Calculations on a (010)-oriented surface of ordered Ga₀.₂Al₀.₈P₀.₂As₀.₈ [Cm, No. 8] (8.0 Å film) with r²SCAN yield a surface energy per unit area of 0.86 J/m2. Calculations on a (001)-oriented surface of Mn₆Co₅Ni [Immm, No. 71] (12.0 Å film) with HSE06 (remark: doubtful: it includes the strain energy of another functional's geometry) yield a surface energy per unit area of 1.17 J/m2. With PET-OMAD-S (machine-learned potential), we obtain for the (11-20) surface of Ga2AlB2As5 [R3m] (7.5 Å film) a surface energy per unit area of 0.55 J/m2. With rMS-RPBEl, we obtain for the (110) surface of YAu4 [C2/m] (10.6 Å film) (remark: doubtful: it includes the strain energy of another functional's geometry) a surface energy per unit area of 1.15 J/m2. Calculations on the (11-20) surface of Ir3Co [R-3m] (5.4 Å film) with PBEsol yield a surface energy per unit area of 3.27 J/m2. Calculations on a (112̄0)-oriented surface of Ta₂WN₃ [P6̄m2, No. 187] (4.4 Å film) with PBEsol yield a surface energy per unit area of 3.03 J/m2. Calculations on a (112̄0)-oriented surface of RbZnP [P6₃/mmc, No. 194] (10.1 Å film) with LDA (remark: doubtful: it includes the strain energy of another functional's geometry) yield a surface energy per unit area of 0.63 J/m2. With SevenNet-l3i5 (machine-learned potential), we obtain for the (110) surface of K2NaIrH6 [Fm-3m] (5.7 Å film) a surface energy per unit area of 0.22 J/m2.